formula	method	permanent dipole moment [D]	highest occupied molecular orbital (HOMO) energy [eV]	calculated HOMO–LUMO gap [eV]	zero-point vibrational correction [kJ mol⁻¹]	S⦵(298 K) [J/(mol K)]	harmonic frequency of the mode with the highest IR intensity [1/cm]
gaseous [In(NH2)3]2	PBE0-D3(BJ)	0.03	-6.52	5.45	402.0	535	516